crystal	symmetry	system	functional	result	lab value
TaNbV25N27	P-6m2, hexagonal	-	r2SCAN	crystal density 6.82 g/cm^3; ΔE vs. competing phases 18 meV per atom; E_coh 6.15 eV atom⁻¹; DOS at the Fermi level 0.10 per eV per atom	-
Ni6GaGe2Sb	P3m1, trigonal	-	r2SCAN	crystal density 8.59 g/cm^3; ΔE vs. competing phases 31 meV per atom; E_coh 4.37 eV atom⁻¹; DOS at the Fermi level 0.45 per eV per atom	-
Lu2O2(CN2)	P-3m1, trigonal	-	r2SCAN	crystal density 7.65 g/cm^3; ΔE vs. competing phases -46 meV per atom; E_coh 6.87 eV atom⁻¹	-
Cu12SbAs3	R3c, rhombohedral	-	r2SCAN	crystal density 8.13 g/cm^3; ΔE vs. competing phases 34 meV per atom; E_coh 3.59 eV atom⁻¹; DOS at the Fermi level 0.21 per eV per atom	-
cubic Zr2C	Fd-3m	no spin	r2SCAN	crystal density 6.16 g/cm^3; E_coh 7.07 eV atom⁻¹; DOS at the Fermi level 0.288 per eV per atom	-
sodalite-type SrB3C3	-	-	r2SCAN	crystal density 4.48 g/cm^3; ΔE vs. competing phases 391 meV per atom; E_coh 6.14 eV atom⁻¹; DOS at the Fermi level 0.13 per eV per atom	-
langasite-type Sr3Ga2Ge4O14	-	-	PBEsol	crystal density 5.13 g/cm^3; ΔE vs. competing phases -7 meV per atom	-
Au	Fm-3m	-	r2SCAN	crystal density 18.65 g/cm^3; E_coh 3.42 eV atom⁻¹; DOS at the Fermi level 0.268 per eV per atom	density 19.32 g/cm³ (cast), cohesive energy 368.2 kJ/mol
HfTa2Bi	P4/nmm, tetragonal	-	r2SCAN+rVV10	crystal density 14.05 g/cm^3; ΔE vs. competing phases 106 meV per atom; E_coh 6.52 eV atom⁻¹; DOS at the Fermi level 0.93 per eV per atom	-
Lu7Pt16Cu8Be	I4/mmm, tetragonal	-	r2SCAN	crystal density 16.15 g/cm^3; ΔE vs. competing phases 39 meV per atom; E_coh 5.74 eV atom⁻¹; DOS at the Fermi level 0.12 per eV per atom	-
Y3O4I	P4/mmm, tetragonal	-	r2SCAN	crystal density 5.27 g/cm^3; ΔE vs. competing phases 123 meV per atom; E_coh 6.55 eV atom⁻¹	-
BaPd2Si2	I4/mmm, tetragonal	-	r2SCAN	crystal density 6.22 g/cm^3; E_coh 4.60 eV atom⁻¹; DOS at the Fermi level 0.481 per eV per atom	-